DFT results

## Ca2Fe2Cu (space group Immm, No. 71)
HSE06 results
remark: not the ground state; doubtful: it relaxed to a cell whose proportions differ from the given one's by over 8%
average DOS within approximately ±0.2 eV of the Fermi level: 0.469 states/eV per atom
spin polarization near EF: -22.29 %
largest single-site spin moment (m_max): 3.312 Bohr magnetons

## Rh3AgCu2Al2 (space group Pmmm, No. 47), -0.8% uniaxial strain along [010]
PBEsol results
average DOS within approximately ±0.2 eV of the Fermi level: 0.360 states/eV per atom
strain-induced change in total energy: 0.591 meV atom⁻¹
uniaxial stress (+ tensile, − compressive): -1.837 GPa

## W2B3 (space group Cmcm, No. 63), on the lattice of Cr2B3
SCAN+rVV10 results
average DOS within approximately ±0.2 eV of the Fermi level: 0.295 states/eV per atom

## Co2Pt2NiAl5 (space group Amm2, No. 38), +2.4% uniaxial strain along [010]
HSE06 results
average DOS within approximately ±0.2 eV of the Fermi level: 0.286 states/eV per atom
spin polarization near EF: -10.75 %

## Nb5P (space group Cmmm, No. 65)
PBEsol results
average DOS within approximately ±0.2 eV of the Fermi level: 0.723 states/eV per atom

## LaZn3Al (space group I4mm), +1.6% uniaxial strain along [110], other dimensions held
r2SCAN results
average DOS within approximately ±0.2 eV of the Fermi level: 0.401 states/eV per atom
strain-induced change in total energy: 1.832 meV atom⁻¹
uniaxial stress (+ tensile, − compressive): 1.973 GPa

## TiCo2NiAl2 (space group Amm2, No. 38)
PBEsol results
average DOS within approximately ±0.2 eV of the Fermi level: 0.674 states/eV per atom

## Al3Ag2Cu2 (space group I4mm), on the lattice of Co3Ag2Cu2
PBEsol results
average DOS within approximately ±0.2 eV of the Fermi level: 0.244 states/eV per atom